r²SCAN+rVV10 gives single-layer SnS-type PbSnSe2 with upper Sn/Se and lower Pb/Se atoms (polar input structure, geometry optimized) (remark: not checked against measurements) a shortest Pb-Se distance (Pb with 5 neighbors) of 2.77 Å, a longest Pb-Se distance (Pb with 5 neighbors) of 3.18 Å, a shortest Sn-Se distance (Sn with 5 neighbors) of 2.71 Å and a longest Sn-Se distance (Sn with 5 neighbors) of 3.30 Å.